DFT results

| Crystal | Symmetry | Method | Bulk elastic modulus [GPa] |
|---|---|---|---|
| Cd5HgSSe5 | R3 | DFT-PBEsol | 53 |